DFT results

compound, symmetry, theory, remark, result
Ba4ZnPu3O12, P-1, r2SCAN shifted to the HSE06 gap, -, theoretical energy difference ΔE (absorption onset minus band gap) 0.00 eV; threshold energy for direct absorption of 10 per micrometer 2.93 eV; direct-transition absorption coefficient α(589 nm) 0.00 per μm; maximum theoretical PV efficiency for a 0.5-micrometer-thick absorber (direct absorption only) 9.4 %
KNbI3Cl3, R3m, r2SCAN+rVV10 shifted to the HSE06 gap, -, theoretical energy difference ΔE (absorption onset minus band gap) 0.01 eV; threshold energy for direct absorption of 10 per micrometer 1.51 eV; maximum theoretical PV efficiency for a 0.5-micrometer-thick absorber (direct absorption only) 32.4 %
hexagonal In3PO4, "P6_3, No. 173", r2SCAN shifted to the HSE06 gap, -, theoretical energy difference ΔE (absorption onset minus band gap) 1.03 eV; threshold energy for direct absorption of 10 per micrometer 2.25 eV; direct-transition absorption coefficient α(589 nm) 0.00 per μm; maximum theoretical PV efficiency for a 0.5-micrometer-thick absorber (direct absorption only) 8.2 %
tetragonal PtS, "P4_2/m, No. 84", r2SCAN shifted to the HSE06 gap, -, theoretical energy difference ΔE (absorption onset minus band gap) 0.36 eV; threshold energy for direct absorption of 10 per micrometer 2.25 eV; direct-transition absorption coefficient α(589 nm) 9.1 per μm; maximum theoretical PV efficiency for a 0.5-micrometer-thick absorber (direct absorption only) 23.3 %
monoclinic Sr3Ca5Mn7TiO24, "Cm, No. 8", r2SCAN+U shifted to the HSE06 gap, -, theoretical energy difference ΔE (absorption onset minus band gap) 0.46 eV; threshold energy for direct absorption of 10 per micrometer 2.66 eV; direct-transition absorption coefficient α(589 nm) 0.00 per μm; maximum theoretical PV efficiency for a 0.5-micrometer-thick absorber (direct absorption only) 10.9 %
monoclinic Pb2CuO2BrCl, "Cm, No. 8", r2SCAN+rVV10 shifted to the HSE06 gap, -, theoretical energy difference ΔE (absorption onset minus band gap) 0.16 eV; threshold energy for direct absorption of 10 per micrometer 2.36 eV; direct-transition absorption coefficient α(589 nm) 0.00 per μm; maximum theoretical PV efficiency for a 0.5-micrometer-thick absorber (direct absorption only) 15.6 %
orthorhombic Li2USe3, "Cmmm, No. 65", r2SCAN shifted to the HSE06 gap, -, theoretical energy difference ΔE (absorption onset minus band gap) 0.10 eV; threshold energy for direct absorption of 10 per micrometer 3.46 eV; direct-transition absorption coefficient α(589 nm) 0.00 per μm; maximum theoretical PV efficiency for a 0.5-micrometer-thick absorber (direct absorption only) 11.6 %
orthorhombic CdZnMnTe3, "Imm2, No. 44", r2SCAN+rVV10 shifted to the HSE06 gap, -, theoretical energy difference ΔE (absorption onset minus band gap) 0.05 eV; threshold energy for direct absorption of 10 per micrometer 3.09 eV; direct-transition absorption coefficient α(589 nm) 0.00 per μm; maximum theoretical PV efficiency for a 0.5-micrometer-thick absorber (direct absorption only) 15.2 %
rhombohedral Sr2ZnRhO6, "R-3, No. 148", r2SCAN shifted to the HSE06 gap, -, theoretical energy difference ΔE (absorption onset minus band gap) 0.15 eV; threshold energy for direct absorption of 10 per micrometer 1.53 eV; direct-transition absorption coefficient α(589 nm) 41 per μm; maximum theoretical PV efficiency for a 0.5-micrometer-thick absorber (direct absorption only) 29.3 %
tetragonal Cu2MgSiTe4, "I-42m, No. 121", r2SCAN+rVV10 shifted to the HSE06 gap, -, theoretical energy difference ΔE (absorption onset minus band gap) 0.13 eV; threshold energy for direct absorption of 10 per micrometer 2.18 eV; direct-transition absorption coefficient α(589 nm) 7.0 per μm; maximum theoretical PV efficiency for a 0.5-micrometer-thick absorber (direct absorption only) 26.1 %
SrMgSbF, P4/nmm, r2SCAN shifted to the HSE06 gap, -, theoretical energy difference ΔE (absorption onset minus band gap) 1.14 eV; threshold energy for direct absorption of 10 per micrometer 3.14 eV; direct-transition absorption coefficient α(589 nm) 0.038 per μm; maximum theoretical PV efficiency for a 0.5-micrometer-thick absorber (direct absorption only) 6.1 %
Sr2CrN3, P-1, r2SCAN shifted to the HSE06 gap, -, theoretical energy difference ΔE (absorption onset minus band gap) 0.12 eV; threshold energy for direct absorption of 10 per micrometer 2.36 eV; direct-transition absorption coefficient α(589 nm) 1.6 per μm; maximum theoretical PV efficiency for a 0.5-micrometer-thick absorber (direct absorption only) 20.0 %
orthorhombic BaZnGeSe4, "Ama2, No. 40", r2SCAN+rVV10 shifted to the HSE06 gap, -, theoretical energy difference ΔE (absorption onset minus band gap) 0.69 eV; threshold energy for direct absorption of 10 per micrometer 3.44 eV; direct-transition absorption coefficient α(589 nm) 0.00 per μm; maximum theoretical PV efficiency for a 0.5-micrometer-thick absorber (direct absorption only) 3.0 %
monoclinic Sc2Pt2SbAs, "Pm, No. 6", r2SCAN shifted to the HSE06 gap, -, theoretical energy difference ΔE (absorption onset minus band gap) 0.06 eV; threshold energy for direct absorption of 10 per micrometer 1.49 eV; direct-transition absorption coefficient α(589 nm) 24 per μm; maximum theoretical PV efficiency for a 0.5-micrometer-thick absorber (direct absorption only) 10.5 %
NbHS2, R3m, r2SCAN+rVV10 shifted to the HSE06 gap, -, theoretical energy difference ΔE (absorption onset minus band gap) 0.36 eV; threshold energy for direct absorption of 10 per micrometer 3.10 eV; direct-transition absorption coefficient α(589 nm) 0.00 per μm; maximum theoretical PV efficiency for a 0.5-micrometer-thick absorber (direct absorption only) 6.6 %
tetragonal TiGeO3, "I4/m, No. 87", r2SCAN+U+rVV10 shifted to the HSE06 gap, -, theoretical energy difference ΔE (absorption onset minus band gap) 1.01 eV; threshold energy for direct absorption of 10 per micrometer 3.99 eV; direct-transition absorption coefficient α(589 nm) 0.00 per μm; maximum theoretical PV efficiency for a 0.5-micrometer-thick absorber (direct absorption only) 4.8 %
tetragonal Zr3Ni4Bi2Sb2, "I-42m, No. 121", r2SCAN shifted to the HSE06 gap, -, theoretical energy difference ΔE (absorption onset minus band gap) 0.75 eV; threshold energy for direct absorption of 10 per micrometer 1.64 eV; direct-transition absorption coefficient α(589 nm) 62 per μm; maximum theoretical PV efficiency for a 0.5-micrometer-thick absorber (direct absorption only) 10.1 %
Ba2Mg2CuP3, P63/mmc, r2SCAN shifted to the HSE06 gap, -, theoretical energy difference ΔE (absorption onset minus band gap) 0.76 eV; threshold energy for direct absorption of 10 per micrometer 2.16 eV; direct-transition absorption coefficient α(589 nm) 8.6 per μm; maximum theoretical PV efficiency for a 0.5-micrometer-thick absorber (direct absorption only) 13.2 %
monoclinic CdSbAt, "P2_1/m, No. 11", r2SCAN+rVV10 shifted to the HSE06 gap, -, theoretical energy difference ΔE (absorption onset minus band gap) 0.37 eV; threshold energy for direct absorption of 10 per micrometer 2.23 eV; direct-transition absorption coefficient α(589 nm) 8.4 per μm; maximum theoretical PV efficiency for a 0.5-micrometer-thick absorber (direct absorption only) 18.9 %
orthorhombic RbTl3Br4, "Cmmm, No. 65", r2SCAN shifted to the HSE06 gap + spin-orbit coupling, -, theoretical energy difference ΔE (absorption onset minus band gap) 0.05 eV; threshold energy for direct absorption of 10 per micrometer 3.65 eV; direct-transition absorption coefficient α(589 nm) 0.00 per μm; maximum theoretical PV efficiency for a 0.5-micrometer-thick absorber (direct absorption only) 6.9 %
Bi4In2S9, P-3c1, r2SCAN shifted to the HSE06 gap + spin-orbit coupling, -, theoretical energy difference ΔE (absorption onset minus band gap) 0.72 eV; threshold energy for direct absorption of 10 per micrometer 1.90 eV; direct-transition absorption coefficient α(589 nm) 19 per μm; maximum theoretical PV efficiency for a 0.5-micrometer-thick absorber (direct absorption only) 15.6 %
KBeScSe3, Cmcm, r2SCAN shifted to the HSE06 gap, -, theoretical energy difference ΔE (absorption onset minus band gap) 0.10 eV; threshold energy for direct absorption of 10 per micrometer 3.10 eV; direct-transition absorption coefficient α(589 nm) 0.00 per μm; maximum theoretical PV efficiency for a 0.5-micrometer-thick absorber (direct absorption only) 9.9 %
orthorhombic CsK2Sn2Br7, "Imm2, No. 44", r2SCAN+rVV10 shifted to the HSE06 gap, -, theoretical energy difference ΔE (absorption onset minus band gap) 0.00 eV; threshold energy for direct absorption of 10 per micrometer 2.70 eV; direct-transition absorption coefficient α(589 nm) 0.00 per μm; maximum theoretical PV efficiency for a 0.5-micrometer-thick absorber (direct absorption only) 16.7 %
triclinic Mn5Cr(PO4)6, "P1, No. 1", r2SCAN+U shifted to the HSE06 gap, -, theoretical energy difference ΔE (absorption onset minus band gap) 0.16 eV; threshold energy for direct absorption of 10 per micrometer 2.61 eV; direct-transition absorption coefficient α(589 nm) 0.12 per μm; maximum theoretical PV efficiency for a 0.5-micrometer-thick absorber (direct absorption only) 17.0 %
monoclinic In2AlCrS6, "C2/c, No. 15", r2SCAN shifted to the HSE06 gap, -, theoretical energy difference ΔE (absorption onset minus band gap) 0.35 eV; threshold energy for direct absorption of 10 per micrometer 2.93 eV; direct-transition absorption coefficient α(589 nm) 0.00 per μm; maximum theoretical PV efficiency for a 0.5-micrometer-thick absorber (direct absorption only) 10.8 %
triclinic Co2P3O10, "P-1, No. 2", r2SCAN+U shifted to the HSE06 gap, -, theoretical energy difference ΔE (absorption onset minus band gap) 0.02 eV; threshold energy for direct absorption of 10 per micrometer 1.43 eV; direct-transition absorption coefficient α(589 nm) 22 per μm; maximum theoretical PV efficiency for a 0.5-micrometer-thick absorber (direct absorption only) 22.2 %
Mn2GeSe4, I-42m, r2SCAN+rVV10 shifted to the HSE06 gap, -, theoretical energy difference ΔE (absorption onset minus band gap) 0.36 eV; threshold energy for direct absorption of 10 per micrometer 2.83 eV; direct-transition absorption coefficient α(589 nm) 0.00 per μm; maximum theoretical PV efficiency for a 0.5-micrometer-thick absorber (direct absorption only) 6.5 %
orthorhombic Fr2TlAs, "Amm2, No. 38", r2SCAN+rVV10 shifted to the HSE06 gap, -, theoretical energy difference ΔE (absorption onset minus band gap) 0.02 eV; threshold energy for direct absorption of 10 per micrometer 1.33 eV; direct-transition absorption coefficient α(589 nm) 25 per μm; maximum theoretical PV efficiency for a 0.5-micrometer-thick absorber (direct absorption only) 14.2 %
rhombohedral FrK2Ag3Sb2, "R-3m, No. 166", r2SCAN+rVV10 shifted to the HSE06 gap, -, theoretical energy difference ΔE (absorption onset minus band gap) 0.07 eV; threshold energy for direct absorption of 10 per micrometer 2.13 eV; direct-transition absorption coefficient α(589 nm) 8.0 per μm; maximum theoretical PV efficiency for a 0.5-micrometer-thick absorber (direct absorption only) 28.4 %
triclinic Tb5V2O12, "P-1, No. 2", r2SCAN+U shifted to the HSE06 gap, 4f levels left out, theoretical energy difference ΔE (absorption onset minus band gap) 0.00 eV; threshold energy for direct absorption of 10 per micrometer 1.74 eV; direct-transition absorption coefficient α(589 nm) 0.26 per μm; maximum theoretical PV efficiency for a 0.5-micrometer-thick absorber (direct absorption only) 11.5 %
Rb3As2Br9, P-3m1, r2SCAN+rVV10 shifted to the HSE06 gap, -, theoretical energy difference ΔE (absorption onset minus band gap) 0.05 eV; threshold energy for direct absorption of 10 per micrometer 2.83 eV; direct-transition absorption coefficient α(589 nm) 0.00 per μm; maximum theoretical PV efficiency for a 0.5-micrometer-thick absorber (direct absorption only) 11.9 %
orthorhombic CuScSn2S5, "Cmc2_1, No. 36", r2SCAN shifted to the HSE06 gap, -, theoretical energy difference ΔE (absorption onset minus band gap) 0.35 eV; threshold energy for direct absorption of 10 per micrometer 1.79 eV; direct-transition absorption coefficient α(589 nm) 19 per μm; maximum theoretical PV efficiency for a 0.5-micrometer-thick absorber (direct absorption only) 23.8 %